* otherwise H-covered 4H-SiC(000-1), reaction H(g) + Cl* → HCl(g) (abstraction by a radical) at a surface C atom, neighbouring C capped by H, 0.98 nm² simulation cell: RPBE//r2SCAN+rVV10 (remark: not checked against measurements) adsorption energy before reaction, E(adsorbed) − E(separated) 0.04 eV, ΔE_rxn from the separated reactants to the separated products -1.27 eV, energy of reaction from isolated reactants to adsorbed products, before any product desorbs -1.20 eV, desorption energy E_des (gaseous product) -0.07 eV